Computed values

Crystal, Case, Method, Remark, Result
extra Mg atom in organosilicate glass (SiCOH) with one methyl group to each Si, "in charge state +2, mean value across supercells", r2SCAN, the glass is a bond-switching model, Bader charge of Mg at the migration saddle point 1.78 e; total magnetisation at the diffusion saddle point 0 μB; distance from Mg to its nearest atom at the transition state of migration 2.01 Å; transition-state strain energy of the glass matrix for migration 1.94 eV
MgO(100) (clean surface), "surface Mg atom (bonded to 5 O; 2.2 Å below the adsorbate-free surface's top heavy atom) beside intact adsorbed SiH2Cl2, areal coverage of 0.71 per square nanometer", r2SCAN on r2SCAN+rVV10 geometries, a bond of the surface opens, Bader effective charge of magnesium in the ground state 1.66 e; Bader charge of Mg with the core hole (hole charge included) 2.26 e